Within DFT-r2SCAN, monoclinic Al1 Cu4 Li1 (#12) is found to have a shortest distance from Li to its first shell of neighbours of 2.552 Å and a longest distance from Li to its first shell of neighbours of 2.622 Å.